Calculated properties

Formula	System	Method	Remark	Electric quadrupole coupling constant C_Q of the O-17 nucleus [MHz]
In-Ga-O in the amorphous phase (In:Ga at. ratio 1:1)	O atom (bonded to 3 In and 1 Ga; to 3 In without the defect; 3.03 Å from the defect) at an O vacancy holding one H (charge +1; as H on metal; the missing O was bonded to 3 In and 1 Ga; nearest metals In at 2.5 Å, In at 2.5 Å, In at 2.7 Å, Ga at 2.7 Å and In at 3.0 Å)	HSE06 on r2SCAN geometries	such values missed their lab check; a learned potential made the glass; includes a lasting rearrangement of the glass	3.42